DFT-PBEsol predicts that hexagonal TaVC2 (space group P-6m2, #187) has a single-crystal elastic constant C13 of 157.0 GPa, a single-crystal elastic constant C33 of 729.3 GPa, a single-crystal elastic constant C44 of 70.96 GPa, a Drude ħω_p (rms average over x, y and z) of 4.922 eV, a Drude ħω_p (ab-plane component) of 5.434 eV and a c-axis Drude plasma frequency of 3.690 eV.
DFT-PBEsol predicts that tetragonal TiNb2Al (space group P4/mmm, #123) has a single-crystal elastic constant C13 of 113.0 GPa, a single-crystal elastic constant C33 of 241.6 GPa, a single-crystal elastic constant C44 of 62.41 GPa, a Drude ħω_p (rms average over x, y and z) of 4.353 eV, a Drude ħω_p (ab-plane component) of 4.361 eV and a c-axis Drude plasma frequency of 4.337 eV.
DFT-PBEsol predicts that Li2CN2 (space group I4/mmm) (-3% biaxial strain in the (001) plane) has a single-crystal elastic constant C13 of 49.56 GPa, a single-crystal elastic constant C33 of 171.9 GPa, a single-crystal elastic constant C44 of 5.61 GPa, an E(ε) − E(0) of 4.971 meV/atom, an average in-plane normal stress (+ tensile, − compressive) of -2.241 GPa and a Voigt-Reuss-Hill Poisson ratio ν_VRH of 0.382.
DFT-PBEsol gives face-centered tetragonal In (at 4 GPa) a single-crystal elastic constant C13 of 61.43 GPa, a single-crystal elastic constant C33 of 69.75 GPa, a single-crystal elastic constant C44 of 19.08 GPa, a Voigt-Reuss-Hill Poisson ratio ν_VRH of 0.444, a polycrystalline longitudinal elastic wave velocity vl of 3.031 km/s and a vt (polycrystal) of 0.960 km/s. When In (I4/mmm) at ambient pressure is measured, the C13 is 40.5 GPa (single crystal, 293 K), the C33 is 44.4 GPa (single crystal, 293 K), the C44 is 6.55 GPa (single crystal, 293 K), the Poisson's ratio is 0.45 (298 K), the longitudinal speed of sound is 2.56 km/s (polycrystal, 293 K) and the transverse speed of sound is 0.91 km/s.
DFT-PBEsol predicts that PbHCl (space group P4/nmm) has a single-crystal elastic constant C13 of 36.14 GPa, a single-crystal elastic constant C33 of 51.54 GPa, a single-crystal elastic constant C44 of 24.36 GPa, a Voigt-Reuss-Hill Poisson ratio ν_VRH of 0.298, a polycrystalline longitudinal elastic wave velocity vl of 3.258 km/s and a vt (polycrystal) of 1.746 km/s.
DFT-PBEsol predicts that tetragonal InAl2BN4 (space group P-42m, #111) has a single-crystal elastic constant C13 of 155.0 GPa, a single-crystal elastic constant C33 of 307.6 GPa, a single-crystal elastic constant C44 of 155.8 GPa, a Voigt-Reuss-Hill Poisson ratio ν_VRH of 0.264, a HV (empirical estimate) of 17.74 GPa and a polycrystalline longitudinal elastic wave velocity vl of 8.746 km/s.
DFT-PBEsol predicts that T2-MgAl2C2 has a single-crystal elastic constant C13 of 48.39 GPa, a single-crystal elastic constant C33 of 228.3 GPa, a single-crystal elastic constant C44 of 89.32 GPa, a Voigt-Reuss-Hill Poisson ratio ν_VRH of 0.221, a polycrystalline longitudinal elastic wave velocity vl of 9.424 km/s and a vt (polycrystal) of 5.642 km/s.
DFT-PBEsol gives trigonal ZrNbC2 (space group P-3m1, #164) a single-crystal elastic constant C13 of 112.1 GPa, a single-crystal elastic constant C33 of 621.9 GPa, a single-crystal elastic constant C44 of 95.66 GPa, a Drude ħω_p (rms average over x, y and z) of 4.729 eV, a Drude ħω_p (ab-plane component) of 4.585 eV and a c-axis Drude plasma frequency of 5.004 eV.